crystal  space group  system  method  remark  result
a-HfO2-coated a-In3GaZn2O8  -  Ga atom (bonded to 4 O at 1.80 to 1.93 Å; 3.7 Å from the defect's centre; 0.9 Å into the amorphous HfO2 from the interface) at N on O's site with added H (charge +6; 1.2 Å into the amorphous In3GaZn2O8 from the interface) in a stack  r²SCAN ΔSCF on HSE06 geometries  atoms' shifts narrowly missed their lab check; one small model of the interface; includes a wider rearrangement of the stack; atoms move off their sites; includes this model's interface dipole  core-level Ga 2p binding-energy shift (relative to the mean line inside the amorphous In3GaZn2O8 without the defect) 1.07 eV
amorphous ternary oxide containing gallium and zinc in a mole ratio of 1 to 1  -  Ga atom (neighbours O at 1.80, 1.85 and 1.87 Å; H at 1.57 Å; nearest metal Zn at 3.00 Å; 1.57 Å from the defect) at an O vacancy holding two H (charge 0; as two H on metals; the missing O was bonded to 2 Ga and 1 Zn; nearest metals Ga at 1.7 Å, Ga at 2.0 Å, Zn at 2.4 Å, Zn at 3.0 Å and Zn at 3.3 Å)  r²SCAN ΔSCF  not checked against measurements; a learned potential made the glass  core-level Ga 2p binding-energy shift (relative to its element's mean in the defect-free film) -0.59 eV
amorphous ternary oxide containing indium and gallium in a mole ratio of 1 to 1  -  Ga atom (neighbours O at 1.85, 1.88, 1.94 and 1.95 Å; H at 1.77 Å; nearest metal Ga at 2.93 Å; 1.77 Å from the defect) at interstitial H (charge -1; as H on metal; nearest metals Ga at 1.8 Å, In at 2.1 Å, In at 2.3 Å, In at 3.0 Å and Ga at 3.3 Å)  HSE06 ΔSCF on r²SCAN geometries  not checked against measurements; a learned potential made the glass; usually not the lowest form at this charge; without the cell's charged background, about 0.2 eV higher per unit of positive charge  core-level Ga 2p binding-energy shift (relative to its element's mean in the defect-free film) -0.47 eV
monoclinic ZrO2  P21/c  Ga on Zr's site next to a vacancy of O, charge -3, on the O site with 3 Zr at 2.05 to 2.16 Å, atom: Ga with 2 O at 1.89 to 2.46 Å and 1 Zr at 2.75 Å, part of the defect  r²SCAN ΔSCF  such values missed their lab check, which had only other elements  core-level Ga 2p binding-energy shift (relative to Ga on Zr's site at charge -1) -1.43 eV; initial-state part of the Ga 2p shift (relative to Ga on Zr's site at charge -1) -0.48 eV; final-state (screening) part of the Ga 2p shift (relative to Ga on Zr's site at charge -1) -0.95 eV
a-In–Ga–Zn–O with cation ratio In:Ga:Zn = 1:4:1  -  Ga atom (neighbours O at 1.86, 1.96, 2.01 and 2.03 Å; H at 1.57 Å; nearest metal Ga at 2.90 Å; 1.57 Å from the defect) at an O vacancy with one H 2.6 Å away (charge -1; as H on metal; the missing O was bonded to 1 In and 2 Ga; the metals nearest to the vacant site are Ga at 1.4 Å, In at 1.9 Å, Ga at 2.1 Å, Zn at 3.1 Å and Ga at 3.4 Å)  LAK ΔSCF on r²SCAN geometries  not checked against measurements; a learned potential made the glass; metals trap two of the electrons, and in HSE06 such forms are almost never as stable as charge +1; without the cell's charged background, about 0.2 eV higher per unit of positive charge  core-level Ga 2p binding-energy shift (relative to its element's mean in the defect-free film) -0.76 eV
α-aluminum oxide  R-3c  substitutional Ga on the Al site neighboring substitutional Y on the Al site, charge -2, atom: Ga with 6 O at 2.00 to 2.57 Å, part of the defect  HSE06 ΔSCF on r²SCAN geometries  such values missed their lab check, which had only other elements  core-level Ga 2p binding-energy shift (relative to Ga on Al's site at charge 0) -3.00 eV
gallium antimonide (GaSb)  -  vacant Sb site neighboring H in an interstitial position, charge 0, atom: Ga with 3 Sb at 2.61 Å, 3.1 Å from the defect  PBEsol ΔSCF on r²SCAN geometries  such values missed their lab check, which had only other elements; one k-point can split like atoms by about 0.3 eV; less sure, as charge may have moved towards the hole  core-level Ga 2p binding-energy shift (relative to the perfect crystal) 0.22 eV
amorphous In-Ga-Zn oxide (In:Ga:Zn = 2:3:1)  -  Ga atom (neighbours O at 1.85, 1.87, 2.11 and 2.16 Å; H at 1.60 Å; nearest metal Ga at 3.30 Å; 1.6 Å from the defect) at an O vacancy holding one H (charge +1; as H on metal; the missing O was bonded to 2 In and 2 Ga; nearest metals Ga at 1.9 Å, Ga at 2.4 Å, In at 2.4 Å, In at 2.8 Å and In at 3.4 Å)  r²SCAN ΔSCF  not checked against measurements; a learned potential made the glass; without the cell's charged background, about 0.2 eV higher per unit of positive charge  core-level Ga 2p binding-energy shift (relative to its element's mean in the defect-free film) 0.18 eV